DFT results

crystal & space group & theory & result \\
\hline
dibarium ferrite & C2 & r2SCAN+rVV10 & maximum altermagnetic spin splitting 0.24 eV; mean altermagnetic band splitting 0.063 eV; altermagnetic (AM) stabilisation energy ΔE = min(E_non-AM) − min(EAM) 3.4 meV per magnetic atom \\
CsLiFe2S4 & Cm & r2SCAN & maximum altermagnetic spin splitting 0.33 eV; mean altermagnetic band splitting 0.123 eV; altermagnetic (AM) stabilisation energy ΔE = min(E_non-AM) − min(EAM) 0.0 meV per magnetic atom \\
RuLiO3 & R3c & r2SCAN & maximum altermagnetic spin splitting 0.27 eV; mean altermagnetic band splitting 0.059 eV; altermagnetic (AM) stabilisation energy ΔE = min(E_non-AM) − min(EAM) 58.5 meV per magnetic atom \\
ScMnLiS3 & P6_322 & r2SCAN+rVV10 & maximum altermagnetic spin splitting 0.43 eV; mean altermagnetic band splitting 0.099 eV; altermagnetic (AM) stabilisation energy ΔE = min(E_non-AM) − min(EAM) 25.7 meV per magnetic atom \\
Cr3NaRb4F12 & I4_1md & r2SCAN+U & maximum altermagnetic spin splitting 0.26 eV; mean altermagnetic band splitting 0.082 eV; altermagnetic (AM) stabilisation energy ΔE = min(E_non-AM) − min(EAM) 2.3 meV per magnetic atom \\
MoMnNaN3 & Cc & r2SCAN & maximum altermagnetic spin splitting 0.24 eV; mean altermagnetic band splitting 0.070 eV; altermagnetic (AM) stabilisation energy ΔE = min(E_non-AM) − min(EAM) 2.0 meV per magnetic atom \\
FeZnI2F2 & I4_122 & r2SCAN+U & maximum altermagnetic spin splitting 0.57 eV; mean altermagnetic band splitting 0.111 eV; altermagnetic (AM) stabilisation energy ΔE = min(E_non-AM) − min(EAM) 4.0 meV per magnetic atom \\
VCsF4 & P4/mmm & r2SCAN+U & maximum altermagnetic spin splitting 0.01 eV; mean altermagnetic band splitting 0.003 eV; altermagnetic (AM) stabilisation energy ΔE = min(E_non-AM) − min(EAM) 0.0 meV per magnetic atom \\
LiCoCl3 & R3c & r2SCAN & maximum altermagnetic spin splitting 0.14 eV; altermagnetic (AM) stabilisation energy ΔE = min(E_non-AM) − min(EAM) 13.4 meV per magnetic atom \\
Mn2ZnO3 & Cc & r2SCAN & maximum altermagnetic spin splitting 0.37 eV; mean altermagnetic band splitting 0.069 eV; altermagnetic (AM) stabilisation energy ΔE = min(E_non-AM) − min(EAM) 2.5 meV per magnetic atom \\